At the r²SCAN+D3(BJ) level, a freestanding sheet of 3R-NbS2 (R3m) (thickness 1 layer) shows a vacuum work function of 6.23 eV.
According to rev-vdW-DF2, Br substituting for Te (Br_Te) in Zr6FeTe2 (P31m) (1 out of 6) (remark: doubtful: it includes the strain energy of another functional's geometry) has an energy of substitution of 1.07 eV.
At the MACE-MPA-0+D3(BJ) (machine-learned potential) level, ordered Sc0.5In0.5N (P3m1) shows an atomic volume of 14.8 Å3/atom.
At the r2SCAN level, CSn7 (P-43m) shows a DOS near EF (about ±0.4 eV) of 0.300 states/eV per atom.
At the HSEsol level, In substituting for Sn (In_Sn) (4-fold site) in spinel Sn3N4 (Fd-3m) (1 out of 12) (remark: doubtful) shows a total magnetic moment per cell of 1 μB.
At the PBE+D3(BJ) level, BiTaSe4 (Cm) shows a lattice constant a of 12.45 Å, a b of 3.624 Å, a cell length c of 6.784 Å, a mass per unit volume of 7.786 g/cm3, an average distance from each atom to its closest neighbor of 2.627 Å and an angle between the a and c axes of the conventional cell of 100.5 deg.
According to WC, C substituting for N (C_N) (next to 3 Ti and 3 W) in Ti2TaWN4 (P3m1) (1 out of 16) (remark: doubtful: it includes the strain energy of another functional's geometry) has an energy of substitution of 1.62 eV.
According to r2SCAN, Li2Mg (I4/mmm) (remark: doubtful: it includes the strain energy of another functional's geometry) has a formation energy per atom of -0.03 eV atom⁻¹.